First-principles data

gas-phase dissociation SiEt(OMe)⁻ → Si(OMe) + C2H5⁻ by ωB97M-V//ωB97X-D3(BJ) (remark: not checked against measurements) -> D(0 K) 3.33 eV
a-SiO$_{2}$ with a surface OH coverage of 4.1 per nm², reaction O-H* + AlMe2(OiPr) → O-AlMe2* + iPrOH (AlMe2(OiPr) = isopropoxodimethylaluminium) at a full inhibitor layer of acetic acid (bound by AcOH + OH* → C2H3O2* + H2O; 3.4 per nm²), 1.45 nm² cell by ωB97M-V//r2SCAN+rVV10 (remark: not checked against measurements; one patch of a glass that a learned potential made; the slab has a lower form) -> apparent activation energy relative to the separated reactants -0.63 eV, activation barrier from the adsorbed state 0.83 eV, reaction energy to the adsorbed products, relative to the separated reactants -1.30 eV, ΔE$_{r}$ for non-interacting reactants going to non-interacting products -0.73 eV
amorphous InGaZnO$_{4}$, Zn atom (bonded to 4 O; to 5 O without the defect; 3.50 Å from the defect) at an O vacancy (charge 0; the missing O was bonded to 1 In, 1 Ga and 2 Zn; nearest metals Ga at 1.5 Å, Zn at 1.7 Å, In at 2.3 Å, Zn at 2.6 Å and Zn at 3.3 Å) by HSE06 on r2SCAN geometries (remark: such values missed their lab check; a learned potential made the glass) -> ⁶⁷Zn quadrupole coupling constant (C_Q) -30.4 MHz
aqueous cleavage of the B-N bond of B(OH)2-NHBH2 (a cluster model of boron nitride) by water, 3 further explicit waters, in pure water, associative path by B3LYP-D4/C-PCM (remark: this method missed its lab check; a lower path may exist) -> ΔG at 25 °C from the lower to the upper of the two points defining the ωB97M-V barrier 103.8 kJ/mol